When Sc2BeZn (Fm-3m) is calculated with linear response in r²SCAN, the EPC constant λ is 0.38.
We ran linear response in PBEsol on LaGaAl (P$\bar{6}$m2) and found that its EPC constant λ is 0.52.
We ran linear response in PBEsol on L11 PtAg (R$\bar{3}$m) and found that its EPC constant λ is 0.19.
When Ti$_{2}$GaN (P6$_{3}$/mmc) is calculated with linear response in PBEsol, the EPC constant λ is 0.25.
When La2NiPd5 (P4/mmm) is calculated with linear response in PBEsol, the EPC constant λ is 0.15.
When AgTeS (P2$_{1}$3) is calculated with linear response in PBEsol, the EPC constant λ is 0.98.
When PdAl (P2$_{1}$3) is calculated with linear response in PBEsol, the EPC constant λ is 0.20.
We ran linear response in PBEsol on La$_{5}$Mg (R32) and found that its EPC constant λ is 1.16.
We ran linear response in PBEsol on Lu$_{2}$RhIr (P4/mmm) and found that its EPC constant λ is 0.08.
When Cs2AgGeBr4Cl2 (I4/mmm) is calculated with linear response in r²SCAN, the EPC constant λ is 1.56.
When La2SeI (R-3m) is calculated with linear response in PBEsol, the EPC constant λ is 0.56.
When Rh$_{6}$BiSbAs$_{3}$ (P$\bar{6}$m2) is calculated with linear response in PBEsol, the EPC constant λ is 0.45.